Computed values

[PBEsol] (101)-oriented alpha-cristobalite SiO2 with 4.9 Q3 Si-OH surface sites per nm², band of the Si-O stretch of O bonded to Hf and Si (mixed with the Hf-O stretch of O bonded to Hf and Si; one mode per cell) at the reacting site after the step O-Hf(C5H5)(NMe2)(OH)* + H2O → O-Hf(C5H5)(OH)2* + HNMe2 (earlier: HfCp(NMe2)3 binds at O-H and loses NMe2 as HNMe2, then H2O replaces the grafted group's NMe2 with OH, releasing HNMe2), 1.6 nm² surface cell (remark: such values missed their lab check in r2SCAN+rVV10; the product may have lower forms): harmonic vibrational frequency = 1032 cm⁻¹
[r2SCAN+rVV10] amorphous InGaZnO4 surface with 6.9 OH groups per nm², band of the bend of OH bonded to two Zn (the lower in wavenumber of 2 such; one mode per cell) at the reacting site after the step O-H* + O-ZnEt* → (O)2Zn* + C2H6 (earlier: ZnEt2 binds at O-H and loses Et as C2H6), 1.2 nm² surface cell (remark: such values missed their lab check in r2SCAN+rVV10; one small patch, and a learned potential made the glass; the product may have lower forms; less sure, as it couples to atoms that were held): harmonic vibrational frequency = 714 cm⁻¹, harmonic band position after H → D exchange = 519 cm⁻¹
[r2SCAN+rVV10] Si(100)-(2×1)-H phase with all dimers doubly occupied as H–Si–Si–H, band of the N-C stretch of CH2 bonded to C and N (mixed with the N-C stretch of CH3 bonded to N; one mode per cell) at the reacting site after the step Si-H* + Hf(NEtMe)4 → Si-NEtMe* + HfH(NEtMe)3, 1.2 nm² surface cell (remark: the product may have lower forms): harmonic vibrational frequency = 1179 cm⁻¹, harmonic band position after H → D exchange = 1173 cm⁻¹
[r2SCAN] sphalerite ZnTe, Al-Al pair (Al(Zn)–Al(Zn)), charge 0, Cs symmetry, local vibrational mode: the 2nd highest of 5: harmonic frequency = 307 cm⁻¹, harmonic frequency calculated in the 64-atom host supercell with one k-point = 301 cm⁻¹
[PBEsol] amorphous Si3N4 at surface coverages of 4.3 nm⁻² for NH2 and 4.3 nm⁻² for NH, band of the symmetric N-H stretch of hydrogen-bonded NH2 bonded to Si (one mode per cell) at the reacting site after the step N-H* + HfCl4 → N-HfCl3* + HCl, 1.2 nm² surface cell (remark: such values missed their lab check in r2SCAN+rVV10; one small patch, and a learned potential made the glass; the product may have lower forms): harmonic vibrational frequency = 3338 cm⁻¹
[r2SCAN+rVV10] Mo(110) with no preadsorbed species, band of the antisymmetric deformation of CH3 bonded to three Mo (the higher in wavenumber of 2 such; one mode per cell) at the reacting site after the step OMe* → O* + CH3* (earlier: OMe is adsorbed alone), 1.1 nm² surface cell (remark: such values missed their lab check in r2SCAN+rVV10; the product may have lower forms): harmonic vibrational frequency = 1399 cm⁻¹, harmonic band position after H → D exchange = 1011 cm⁻¹
[r2SCAN+rVV10] hydroxylated monoclinic HfO2(-111), with 2.3 terminal OH and 2.3 bridging OH per nm², band of the C-C stretch of CH3 bonded to C (mixed with the rock of CH3 bonded to C; the lower in wavenumber of 2 such; one mode per cell) at the reacting site after the step OH* + EtSH → SEt* + H2O, 1.3 nm² cell (remark: such values missed their lab check in r2SCAN+rVV10; the product may have lower forms): harmonic vibrational frequency = 986 cm⁻¹, harmonic band position after H → D exchange = 770 cm⁻¹
[rev-vdW-DF2] hydroxylated α-Al2O3(0001), with 15.3 bridging OH per nm², band of the O-H stretch of OH bonded to two Al (the higher in wavenumber of 2 such; 3 modes per cell) at the reacting site before the step Ru(chd)(CO)3 → Ru(chd)(CO)2* + CO (chd = 1,3-cyclohexadiene), 1.4 nm² cell (remark: such values missed their lab check in r2SCAN+rVV10): intensity-weighted average harmonic wavenumber = 3732 cm⁻¹
[r2SCAN] wurtzite GaN (space group #186), B-N pair (B(Ga)–N(i)), charge -1, Cs symmetry, local vibrational mode: the 8th highest of 10, in a phonon gap (remark: its lab check passed, but had no case like this): harmonic frequency = 473 cm⁻¹, ω_harm (defect B: ¹¹B → ¹⁰B) = 483 cm⁻¹